DFT results

A Ga interstitial neighboring Mg at the Ga position in β-Ga2O3 (charge +1, spin 1/2, on the Ga site with 6 O at a mean 2.00 Å, about C1 symmetry, nucleus: O with 4 Ga at 1.91 to 2.19 Å, 2.92 Å from the atom with the most spin) was studied in PBEsol on HSE06 geometries (remark: this charge is never the stable one), where its a_iso(¹⁷O) equals -75.4 MHz, its anisotropic part b of the ¹⁷O hyperfine interaction (A∥ = a_iso + 2b) equals -7.91 MHz, its eQV_zz/h at the ¹⁷O nucleus equals -2.55 MHz and its Voronoi spin population of the atom equals 0.061 electrons.
An O vacancy defect neighboring Zr at the La position in A-type La2O3 (charge +2, spin 1/2, on the O site with 4 La at a mean 2.39 Å, about C3v symmetry, nucleus: O with 1 Zr at 2.14 Å and 3 La at 2.40 to 2.49 Å, 2.4 Å from the atom with the most spin, mean of 3 alike) was studied in DD-PBE0 on HSE06 geometries, where its a_iso(¹⁷O) equals -4.17 MHz, its anisotropic part b of the ¹⁷O hyperfine interaction (A∥ = a_iso + 2b) equals -1.35 MHz, its eQV_zz/h at the ¹⁷O nucleus equals -0.75 MHz and its Voronoi spin population of the atom equals 0.042 electrons.
Within PBEsol on HSE06 geometries, Ru at the Ge position in rutile GeO2 (charge +1, spin 3/2, about D2h symmetry, nucleus: O with 3 Ge at 1.88 to 1.91 Å, 3.45 Å from the atom with the most spin, mean of 4 alike) (remark: not a gapped ground state in this method) is found to have an a_iso(¹⁷O) of -3.04 MHz, an anisotropic part b of the ¹⁷O hyperfine interaction (A∥ = a_iso + 2b) of -0.80 MHz, an eQV_zz/h at the ¹⁷O nucleus of 7.95 MHz and a Voronoi spin population of the atom of 0.019 electrons.
Zn at the Sn position neighboring Sb at the Sn position in tetragonal rutile O2Sn (charge +1, spin 1, about C1 symmetry, nucleus: O with 2 Sn at 2.17 to 2.18 Å and 1 Zn at 2.22 Å, 2.9 Å from the atom with the most spin) was studied in DD-PBE0 on HSE06 geometries, where its a_iso(¹⁷O) equals -24.6 MHz, its anisotropic part b of the ¹⁷O hyperfine interaction (A∥ = a_iso + 2b) equals -66.4 MHz, its eQV_zz/h at the ¹⁷O nucleus equals -13.7 MHz and its Voronoi spin population of the atom equals 0.923 electrons.
Within PBEsol on HSE06 geometries, H at an interstitial site neighboring Ta at the Hf position in monoclinic HfO2 (charge -1, spin 1/2, about C1 symmetry, nucleus: O with 3 Hf at 2.08 to 2.24 Å, 1 H at 2.16 Å and 1 Ta at 2.17 Å, 2.17 Å from the atom with the most spin) is found to have an a_iso(¹⁷O) of 2.73 MHz, an anisotropic part b of the ¹⁷O hyperfine interaction (A∥ = a_iso + 2b) of -3.05 MHz, an eQV_zz/h at the ¹⁷O nucleus of -1.47 MHz and a Voronoi spin population of the atom of 0.033 electrons.
Within HSE06, Cl on O's site next to Cl on O's site in alpha-Al2O3 (R-3c) (charge +1, spin 1/2, about C1 symmetry, nucleus: O with 4 Al at 1.84 to 1.97 Å, 2.63 Å from the atom with the most spin) (remark: this charge is never the stable one) is found to have an a_iso(¹⁷O) of -122 MHz, an anisotropic part b of the ¹⁷O hyperfine interaction (A∥ = a_iso + 2b) of -11.5 MHz, an eQV_zz/h at the ¹⁷O nucleus of 2.05 MHz, an EFG asymmetry parameter η of 0.47, a Voronoi spin population of the atom of 0.095 electrons and a Ns↑ − Ns↓ in the atom's PAW sphere of 0.013 electrons.
H at an interstitial site neighboring Y at the Ti position in anatase (O2Ti) (charge +1, spin 1/2, about Cs symmetry, nucleus: O with 3 Ti at 1.92 to 2.00 Å, 2.67 Å from the atom with the most spin, mean of 2 alike) was studied in HSE06 (remark: a lower, rearranged state exists), where its a_iso(¹⁷O) equals -9.73 MHz, its anisotropic part b of the ¹⁷O hyperfine interaction (A∥ = a_iso + 2b) equals -6.29 MHz, its Voronoi spin population of the atom equals 0.035 electrons, its Ns↑ − Ns↓ in the atom's PAW sphere equals 0.001 electrons and its p-orbital spin population in the atom's PAW sphere equals 0.032 electrons.
Ga on Mg's site next to Ti on Mg's site in MgO (Fm-3m) (charge -1, spin 1, about C2v symmetry, nucleus: O with 5 Mg at 1.97 to 2.15 Å, 3.63 Å from the atom with the most spin, mean of 2 alike) was studied in r²SCAN on HSE06 geometries (remark: in a test radical the isotropic part was over 25% off the all-electron value), where its a_iso(¹⁷O) equals 0.33 MHz and its anisotropic part b of the ¹⁷O hyperfine interaction (A∥ = a_iso + 2b) equals -0.81 MHz.
Within PBEsol on HSE06 geometries, Si on Hf's site next to Si on Hf's site in HfSiO4 (I41/amd) (charge +3, spin 3/2, about C1 symmetry, nucleus: O with 1 Si at 1.70 Å and 1 Hf at 2.36 Å, with the most spin) is found to have an a_iso(¹⁷O) of -6.78 MHz, an anisotropic part b of the ¹⁷O hyperfine interaction (A∥ = a_iso + 2b) of -29.1 MHz, an eQV_zz/h at the ¹⁷O nucleus of -8.95 MHz and a Voronoi spin population of the atom of 0.694 electrons.
La at the Hf position neighboring Al at the Zr position in HfO4Zr (Pc) (polar orthorhombic phase, Hf and Zr in alternate (001) planes, charge -1, spin 1/2, about C1 symmetry, nucleus: O with 2 Hf at 2.04 to 2.14 Å and 1 Zr at 2.16 Å, 4.6 Å from the atom with the most spin) was studied in DD-PBE0 on HSE06 geometries (remark: this charge is never the stable one), where its a_iso(¹⁷O) equals -4.48 MHz, its anisotropic part b of the ¹⁷O hyperfine interaction (A∥ = a_iso + 2b) equals -4.98 MHz, its eQV_zz/h at the ¹⁷O nucleus equals 1.52 MHz and its Voronoi spin population of the atom equals 0.028 electrons.
Nb at the Zr position neighboring Cl at the O position in baddeleyite (O2Zr) (charge 0, spin 1, on the O site with 3 Zr at a mean 2.09 Å, about C1 symmetry, nucleus: O with 2 Zr at 2.04 to 2.08 Å and 1 Nb at 2.16 Å, 2.16 Å from the atom with the most spin) was studied in PBEsol on HSE06 geometries, where its a_iso(¹⁷O) equals 2.76 MHz, its anisotropic part b of the ¹⁷O hyperfine interaction (A∥ = a_iso + 2b) equals -1.24 MHz, its eQV_zz/h at the ¹⁷O nucleus equals -1.92 MHz and its Voronoi spin population of the atom equals 0.059 electrons.
Within HSE06, N on O's site next to Si on Y's site in cubic Y2O3 (Ia-3) (charge -1, spin 1/2, on the Y site with 6 O at a mean 2.28 Å, about C1 symmetry, nucleus: O with 4 Y at 2.23 to 2.30 Å, 4.26 Å from the atom with the most spin) (remark: this charge is never the stable one) is found to have an a_iso(¹⁷O) of -17.8 MHz, an anisotropic part b of the ¹⁷O hyperfine interaction (A∥ = a_iso + 2b) of -3.58 MHz, an eQV_zz/h at the ¹⁷O nucleus of -1.06 MHz, an EFG asymmetry parameter η of 0.33, a Voronoi spin population of the atom of 0.068 electrons and a Ns↑ − Ns↓ in the atom's PAW sphere of 0.002 electrons.
Within DD-PBE0 on HSE06 geometries, N at the O position neighboring In at the Zn position in OZn (charge +1, spin 1/2, about C1 symmetry, nucleus: O with 4 Zn at 1.97 to 1.99 Å, 3.14 Å from the atom with the most spin) is found to have an a_iso(¹⁷O) of -7.89 MHz, an anisotropic part b of the ¹⁷O hyperfine interaction (A∥ = a_iso + 2b) of -6.07 MHz, an eQV_zz/h at the ¹⁷O nucleus of 0.34 MHz and a Voronoi spin population of the atom of 0.034 electrons.
Within HSE06, Hg at the Ti position in tetragonal O3SrTi (charge -1, spin 1/2, about C1 symmetry, nucleus: O with 1 Ti at 1.78 Å, 1 Hg at 2.24 Å and 3 Sr at 2.47 to 2.99 Å, 2.24 Å from the atom with the most spin) (remark: this charge is never the stable one; some of the distortion may be the host's own) is found to have an a_iso(¹⁷O) of 9.98 MHz, an anisotropic part b of the ¹⁷O hyperfine interaction (A∥ = a_iso + 2b) of 0.51 MHz, an eQV_zz/h at the ¹⁷O nucleus of -1.44 MHz, an EFG asymmetry parameter η of 0.42, a Voronoi spin population of the atom of -0.008 electrons and a Ns↑ − Ns↓ in the atom's PAW sphere of -0.001 electrons.
Within HSE06, Zr on Si's site next to interstitial Na in α-quartz SiO2 (P3221) (charge 0, spin 1/2, about C1 symmetry, nucleus: O with 1 Si at 1.58 Å, 1 Zr at 2.06 Å and 1 Na at 2.14 Å, 2.06 Å from the atom with the most spin) (remark: this charge is never the stable one) is found to have an a_iso(¹⁷O) of -9.11 MHz, an anisotropic part b of the ¹⁷O hyperfine interaction (A∥ = a_iso + 2b) of -3.11 MHz, an eQV_zz/h at the ¹⁷O nucleus of -3.52 MHz, an EFG asymmetry parameter η of 0.20, a Voronoi spin population of the atom of 0.048 electrons and a Ns↑ − Ns↓ in the atom's PAW sphere of 0.001 electrons.
Within r²SCAN on HSE06 geometries, Se at the O position in c-In2O3 (charge +1, spin 1/2, about C1 symmetry, nucleus: O with 4 In at 2.22 to 2.49 Å and 1 Se at 2.36 Å, 2.36 Å from the atom with the most spin) (remark: this charge is never the stable one; in a test radical the isotropic part was over 25% off the all-electron value) is found to have an a_iso(¹⁷O) of -123 MHz and an anisotropic part b of the ¹⁷O hyperfine interaction (A∥ = a_iso + 2b) of -55.5 MHz.
H at an interstitial site neighboring La at the Zr position in zircon (O4SiZr) (charge +2, spin 1, about C1 symmetry, nucleus: O with 1 Si at 1.64 Å and 2 Zr at 2.15 to 2.79 Å, with the most spin) was studied in PBEsol on HSE06 geometries (remark: the defect's images may have set the spin's place), where its a_iso(¹⁷O) equals -8.96 MHz, its anisotropic part b of the ¹⁷O hyperfine interaction (A∥ = a_iso + 2b) equals -34.0 MHz, its eQV_zz/h at the ¹⁷O nucleus equals -6.81 MHz and its Voronoi spin population of the atom equals 0.431 electrons.